Calculated properties

| Crystal | System | Functional | Remark | ¹⁷O quadrupolar coupling constant C_Q [MHz] |
|---|---|---|---|---|
| InGaZnO4 with an amorphous structure | O atom (bonded to 2 Ga and 1 Zn; to 3 Ga without the defect; 1.62 Å from the defect) at an O vacancy (charge 0; the missing O was bonded to 2 Ga and 1 Zn; nearest metals Ga at 1.1 Å, Zn at 2.1 Å, Ga at 2.8 Å, Ga at 3.0 Å and Ga at 3.2 Å) | HSE06 on r2SCAN geometries | such values missed their lab check; a learned potential made the glass | 4.39 |